DFT results

According to r2SCAN+D4, a sheet of antimony tribromide (SbBr3) [R-3] (3 layers) has a conduction band minimum below the vacuum level of 3.91 eV.
At the DFT (LDA) level, cubic spinel zinc indate shows an effective mass of electrons of 0.18 m_0.
At the DFT-PBEsol level, the (001) surface of Pd [Fm-3m] (7.9 Å film) shows a near-Fermi-level density of states (DOS, window half-width ≈ 0.2 eV) of 2.108 states/eV per atom.
At the DFT-PBEsol level, a neutral native Te interstitial in rhombohedral germanium monotelluride (32-atom cell, Ge-rich) shows a formation energy of 3.11 eV.